| compound | symmetry | theory | result |
|---|---|---|---|
| SmMn7O12 | Im-3 | r2SCAN+U | ε_2 at 3 eV excluding the intraband (Drude) term 1.8; ε_2 at 5 eV excluding the intraband (Drude) term 4.8 |
| Pd4GaBi5 | C2/m | DFT-r2SCAN | ε_2 at 3 eV excluding the intraband (Drude) term 12; ε_2 at 5 eV excluding the intraband (Drude) term 7.1 |
| PaPd6Tl | P4/mmm | DFT-r2SCAN | ε_2 at 0.5 eV excluding the intraband (Drude) term 19; ε_2 at 0.75 eV excluding the intraband (Drude) term 32; ε_2 at 1 eV excluding the intraband (Drude) term 27; ε_2 at 1.25 eV excluding the intraband (Drude) term 27; ε_2 at 1.5 eV excluding the intraband (Drude) term 32; ε_2 at 2 eV excluding the intraband (Drude) term 30 |
| Sr2Cu6ZnAl | C2/m | DFT-r2SCAN | ε_2 at 0.5 eV excluding the intraband (Drude) term 100; ε_2 at 0.75 eV excluding the intraband (Drude) term 59; ε_2 at 1 eV excluding the intraband (Drude) term 40; ε_2 at 1.25 eV excluding the intraband (Drude) term 28; ε_2 at 1.5 eV excluding the intraband (Drude) term 18; ε_2 at 2 eV excluding the intraband (Drude) term 10 |
| YScNi2Zn | Imm2 | DFT-r2SCAN | ε_2 at 0.5 eV excluding the intraband (Drude) term 50; ε_2 at 0.75 eV excluding the intraband (Drude) term 48; ε_2 at 1 eV excluding the intraband (Drude) term 36; ε_2 at 1.25 eV excluding the intraband (Drude) term 27; ε_2 at 1.5 eV excluding the intraband (Drude) term 23; ε_2 at 2 eV excluding the intraband (Drude) term 18 |
| Eu3TaAs3O | Pnma | r2SCAN+rVV10 | ε_2 at 0.5 eV excluding the intraband (Drude) term 18; ε_2 at 0.75 eV excluding the intraband (Drude) term 12; ε_2 at 1 eV excluding the intraband (Drude) term 7.5; ε_2 at 1.25 eV excluding the intraband (Drude) term 4.5; ε_2 at 1.5 eV excluding the intraband (Drude) term 4.7; ε_2 at 2 eV excluding the intraband (Drude) term 5.9 |
| ordered In0.75Ga0.25Bi | P-43m | r2SCAN+rVV10 | ε_2 at 0.5 eV excluding the intraband (Drude) term 20; ε_2 at 0.75 eV excluding the intraband (Drude) term 21; ε_2 at 1 eV excluding the intraband (Drude) term 15; ε_2 at 1.25 eV excluding the intraband (Drude) term 15; ε_2 at 1.5 eV excluding the intraband (Drude) term 24; ε_2 at 2 eV excluding the intraband (Drude) term 26 |
| Sc2VAl3 | R-3m | DFT-r2SCAN | ε_2 at 3 eV excluding the intraband (Drude) term 13; ε_2 at 5 eV excluding the intraband (Drude) term 9.4 |
| Ta4C2AsP | P-6m2 | DFT-r2SCAN | ε_2 at 0.5 eV excluding the intraband (Drude) term 19; ε_2 at 0.75 eV excluding the intraband (Drude) term 25; ε_2 at 1 eV excluding the intraband (Drude) term 41; ε_2 at 1.25 eV excluding the intraband (Drude) term 34; ε_2 at 1.5 eV excluding the intraband (Drude) term 23; ε_2 at 2 eV excluding the intraband (Drude) term 20 |
| BaMo6Te8 | R-3 | r2SCAN+rVV10 | ε_2 at 0.5 eV excluding the intraband (Drude) term 13; ε_2 at 0.75 eV excluding the intraband (Drude) term 6.5; ε_2 at 1 eV excluding the intraband (Drude) term 8.8; ε_2 at 1.25 eV excluding the intraband (Drude) term 4.9; ε_2 at 1.5 eV excluding the intraband (Drude) term 5.2; ε_2 at 2 eV excluding the intraband (Drude) term 8.1 |
| Pd5AuSi | P4/mmm | DFT-r2SCAN | ε_2 at 3 eV excluding the intraband (Drude) term 12; ε_2 at 5 eV excluding the intraband (Drude) term 5.5 |
| Hf4Co3Al16 | P4/mmm | DFT-r2SCAN | ε_2 at 3 eV excluding the intraband (Drude) term 17; ε_2 at 5 eV excluding the intraband (Drude) term 12 |
| Y2PdAu | Amm2 | DFT-r2SCAN | ε_2 at 3 eV excluding the intraband (Drude) term 6.3; ε_2 at 5 eV excluding the intraband (Drude) term 5.7 |
| Mg4Au5Ga | P4/mmm | DFT-r2SCAN | ε_2 at 0.5 eV excluding the intraband (Drude) term 103; ε_2 at 0.75 eV excluding the intraband (Drude) term 59; ε_2 at 1 eV excluding the intraband (Drude) term 36; ε_2 at 1.25 eV excluding the intraband (Drude) term 33; ε_2 at 1.5 eV excluding the intraband (Drude) term 34; ε_2 at 2 eV excluding the intraband (Drude) term 16 |
| Co2RhIr | I-4m2 | DFT-r2SCAN | ε_2 at 3 eV excluding the intraband (Drude) term 19; ε_2 at 5 eV excluding the intraband (Drude) term 6.5 |
| Hf4CuN2 | Cmcm | DFT-r2SCAN | ε_2 at 0.5 eV excluding the intraband (Drude) term 28; ε_2 at 0.75 eV excluding the intraband (Drude) term 30; ε_2 at 1 eV excluding the intraband (Drude) term 27; ε_2 at 1.25 eV excluding the intraband (Drude) term 23; ε_2 at 1.5 eV excluding the intraband (Drude) term 21; ε_2 at 2 eV excluding the intraband (Drude) term 15 |
| Fe6IrSi | P4/mmm | DFT-r2SCAN | ε_2 at 3 eV excluding the intraband (Drude) term 14; ε_2 at 5 eV excluding the intraband (Drude) term 7.6 |
| Y6IrAg5 | Cmmm | DFT-r2SCAN | ε_2 at 3 eV excluding the intraband (Drude) term 6.5; ε_2 at 5 eV excluding the intraband (Drude) term 7.7 |
| La2Ru | C2/m | r2SCAN+rVV10 | ε_2 at 3 eV excluding the intraband (Drude) term 16; ε_2 at 5 eV excluding the intraband (Drude) term 6.6 |
| PdIn2Sn2 | I41/amd | DFT-r2SCAN | ε_2 at 0.5 eV excluding the intraband (Drude) term 141; ε_2 at 0.75 eV excluding the intraband (Drude) term 68; ε_2 at 1 eV excluding the intraband (Drude) term 47; ε_2 at 1.25 eV excluding the intraband (Drude) term 48; ε_2 at 1.5 eV excluding the intraband (Drude) term 45; ε_2 at 2 eV excluding the intraband (Drude) term 29 |
| FrRu2O8 | R-3m | DFT-r2SCAN | ε_2 at 3 eV excluding the intraband (Drude) term 0.93; ε_2 at 5 eV excluding the intraband (Drude) term 0.13 |
| Rh5Ir2Zn | I4/mmm | DFT-r2SCAN | ε_2 at 0.5 eV excluding the intraband (Drude) term 218; ε_2 at 0.75 eV excluding the intraband (Drude) term 148; ε_2 at 1 eV excluding the intraband (Drude) term 107; ε_2 at 1.25 eV excluding the intraband (Drude) term 73; ε_2 at 1.5 eV excluding the intraband (Drude) term 53; ε_2 at 2 eV excluding the intraband (Drude) term 34 |
| PtAg2Au9 | P4/mmm | DFT-r2SCAN | ε_2 at 3 eV excluding the intraband (Drude) term 7.6; ε_2 at 5 eV excluding the intraband (Drude) term 4.9 |
| NiPd6Pt | P4/mmm | DFT-r2SCAN | ε_2 at 0.5 eV excluding the intraband (Drude) term 117; ε_2 at 0.75 eV excluding the intraband (Drude) term 62; ε_2 at 1 eV excluding the intraband (Drude) term 46; ε_2 at 1.25 eV excluding the intraband (Drude) term 37; ε_2 at 1.5 eV excluding the intraband (Drude) term 31; ε_2 at 2 eV excluding the intraband (Drude) term 18 |